non-crystalline Ga-Zn oxide of metal composition Ga:Zn = 2:1, Ga atom (bonded to 4 O; to 5 O without the defect; 2.49 Å from the defect) at an O vacancy holding one H (charge +1; as H on metal; the missing O was bonded to 2 Ga and 1 Zn; nearest metals Ga at 1.9 Å, Zn at 2.0 Å, Ga at 2.5 Å, Ga at 2.5 Å and Zn at 3.5 Å) by r2SCAN (remark: such values missed their lab check; a learned potential made the glass; includes a lasting rearrangement of the glass) -> quadrupole coupling C_Q of ⁷¹Ga -19.5 MHz, field-gradient asymmetry η 0.62
non-crystalline In-Ga oxide of metal composition In:Ga = 1:5, Ga atom (bonded to 4 O at 1.80 to 1.88 Å) (the lower in coupling of 2 such), quenched structure 4, no defects by r²SCAN with semicore states (remark: such values missed their lab check; a learned potential made the glass) -> quadrupole coupling C_Q of ⁷¹Ga 14.7 MHz
a-InGaZnO (In:Ga:Zn = 1:2:1), Ga atom (bonded to 5 O; 3.90 Å from the defect) at an O vacancy (charge +2; the missing O was bonded to 1 In and 3 Ga; nearest metals In at 2.0 Å, Ga at 2.3 Å, Ga at 2.3 Å, Ga at 2.6 Å and Ga at 3.4 Å) by r2SCAN (remark: such values missed their lab check; a learned potential made the glass; includes a lasting rearrangement of the glass) -> quadrupole coupling C_Q of ⁷¹Ga 12.6 MHz, field-gradient asymmetry η 0.88
amorphous In-Ga oxide (In:Ga = 1:2), Ga atom (bonded to 5 O at 1.81 to 2.03 Å), defect-free, quenched sample 8 by r²SCAN with semicore states (remark: such values missed their lab check; a learned potential made the glass) -> quadrupole coupling C_Q of ⁷¹Ga -26.2 MHz
non-crystalline Ga-Zn oxide of metal composition Ga:Zn = 5:1, Ga atom (bonded to 4 O; 2.47 Å from the defect) at an O vacancy with one H 4.0 Å away (charge +1; as H on metal; the missing O was bonded to 3 Ga; the metals nearest to the vacant site are Ga at 1.7 Å, Ga at 2.1 Å, Ga at 2.4 Å, Ga at 3.0 Å and Ga at 3.4 Å) by HSE06 on r²SCAN geometries (remark: such values missed their lab check; a learned potential made the glass; includes a lasting rearrangement of the glass; the sign means little, as η is near 1) -> quadrupole coupling C_Q of ⁷¹Ga 16.4 MHz
non-crystalline In-Ga oxide of metal composition In:Ga = 3:1, Ga atom (bonded to 4 O at 1.78 to 1.93 Å), quenched structure 6, no defects by r²SCAN with semicore states (remark: such values missed their lab check; a learned potential made the glass; the sign means little, as η is near 1) -> quadrupole coupling C_Q of ⁷¹Ga 22.4 MHz
a-InGaZnO (In:Ga:Zn = 2:3:1), Ga atom (bonded to 4 O; 3.50 Å from the defect) at an O vacancy (charge 0; the missing O was bonded to 2 In, 1 Ga and 1 Zn; nearest metals In at 1.9 Å, Ga at 2.2 Å, Zn at 2.4 Å, In at 2.8 Å and Ga at 3.5 Å) by LAK on r²SCAN geometries (remark: such values missed their lab check; a learned potential made the glass) -> quadrupole coupling C_Q of ⁷¹Ga 13.9 MHz
a-InGaZnO (In:Ga:Zn = 1:4:1), Ga atom (bonded to 4 O; to 5 O without the defect; 2.39 Å from the defect) at an O vacancy holding two H (charge +2; as one H on metal and a hydroxyl; the missing O was bonded to 3 Ga and 1 Zn; nearest metals Ga at 1.8 Å, Ga at 2.0 Å, Ga at 2.4 Å, Zn at 2.7 Å and Ga at 3.5 Å) by HSE06 on r²SCAN geometries (remark: such values missed their lab check; a learned potential made the glass) -> quadrupole coupling C_Q of ⁷¹Ga 11.4 MHz
Ga$_{2}$O$_{3}$ in the amorphous state, Ga atom (bonded to 5 O; 3.73 Å from the defect) at interstitial H (charge +1; as a hydroxyl; nearest metals Ga at 2.3 Å, Ga at 2.6 Å, Ga at 2.7 Å, Ga at 2.7 Å and Ga at 2.9 Å) by LAK on r²SCAN geometries (remark: such values missed their lab check; a learned potential made the glass) -> quadrupole coupling C_Q of ⁷¹Ga -11.8 MHz
a-InGaZnO (In:Ga:Zn = 3:2:1), Ga atom (bonded to 4 O; 3.72 Å from the defect) at interstitial H (charge -1; as a hydroxyl; nearest metals Ga at 2.3 Å, Zn at 2.6 Å, In at 2.7 Å, Ga at 2.7 Å and Ga at 3.0 Å) by HSE06 on r²SCAN geometries (remark: such values missed their lab check; a learned potential made the glass; it may ionize in a larger cell; metals trap two of the electrons, and in HSE06 such forms are almost never as stable as charge +1) -> quadrupole coupling C_Q of ⁷¹Ga 24.5 MHz
non-crystalline In-Ga oxide of metal composition In:Ga = 2:1, Ga atom (bonded to 4 O; 3.93 Å from the defect) at interstitial H (charge +1; as a hydroxyl; nearest metals In at 2.3 Å, In at 2.5 Å, In at 2.8 Å, In at 2.8 Å and In at 2.8 Å) by LAK on r²SCAN geometries (remark: such values missed their lab check; a learned potential made the glass) -> quadrupole coupling C_Q of ⁷¹Ga 14.1 MHz
non-crystalline Ga-Zn oxide of metal composition Ga:Zn = 1:1, Ga atom (bonded to 5 O; 2.96 Å from the defect) at interstitial H (charge -1; as a hydroxyl; nearest metals Zn at 2.2 Å, Zn at 2.5 Å, Ga at 2.7 Å, Ga at 2.8 Å and Ga at 3.0 Å) by HSE06 on r²SCAN geometries (remark: such values missed their lab check; a learned potential made the glass; metals trap two of the electrons) -> quadrupole coupling C_Q of ⁷¹Ga -20.4 MHz
non-crystalline Ga-Zn oxide of metal composition Ga:Zn = 1:5, Ga atom (bonded to 4 O at 1.81 to 1.85 Å), quenched structure 6, no defects by LAK on r²SCAN geometries (remark: such values missed their lab check; a learned potential made the glass) -> quadrupole coupling C_Q of ⁷¹Ga 6.6 MHz